Al2Mg3P4 (No. 15); mTASK; optical transition energy (median): 6.293 eV
Ni3Pd3Co4 (No. 156), uniaxial [11-20] strain of +2%, laterally clamped; PBEsol; magnetic moment per atom: 1.00 Bohr magnetons per atom
AlAgClBr3 (No. 1); PET-MAD-S 1.6 (machine-learned potential); lowest optical phonon frequency at Γ (imaginary shown as negative): 30.52 cm⁻¹
IrRhSn4 (P4/mmm); HSE06 (remark: doubtful: it includes the strain energy of another functional's geometry); formation energy per atom: -0.47 eV atom⁻¹